Simulation summary

Ga$_4$Al$_4$Sb$_5$As$_3$ (#156) by r²SCAN0 → computed E$_g$ (direct) 1.036 eV
hexagonal close-packed Ru, -0.8% biaxial strain in the (0001) plane by SCAN → density of states N(E) averaged over approximately E$_F$ ± 0.2 eV 0.721 states/eV per atom, average band velocity magnitude at E$_F$ 7.412 10⁵ m/s, total energy per atom referenced to zero strain 4.005 meV per atom, average in-plane stress (σ$_{xx}$ + σ$_{yy}$)/2 (tensile > 0) -6.000 GPa
Ti$_3$Ta$_2$NbGe$_4$ (#38), +2% biaxial strain in the (001) plane, other dimensions held by DFT (r2SCAN) → mean NN distance 2.606 Å, shortest Nb–neighbor distance in the first coordination shell 2.643 Å, maximum distance from Nb to its first-shell neighbors 2.770 Å
Pd$_2$Co$_{13}$ (#2) by PET-OMat-S (machine-learned potential) → G$_{VRH}$ 84.14 GPa, VRH-averaged elastic modulus E 218.0 GPa, ν$_{VRH}$ 0.295, longitudinal sound velocity v$_l$ (polycrystalline) 5.555 km/s, transverse acoustic velocity v$_T$ in polycrystalline form 2.993 km/s, elastic Debye temperature θ$_D$ 440.2 K